Simulation summary

Ac10 H1 N9 in #83 (rich: N) was studied in r2SCAN+rVV10, where its surface energy of the easiest face's lowest-energy termination at the highest allowed nitrogen chemical potential equals 0.70 J m-2.